α-Al2O3 (R-3c), Ni on Al's site, charge -1, spin 1, about C3 symmetry, nucleus: O with 3 Al at 1.81 to 1.92 Å and 1 Ni at 1.98 Å, 1.98 Å from the atom with the most spin, mean of 6 alike by HSE06 => p-orbital spin population in the atom's PAW sphere 0.037 electrons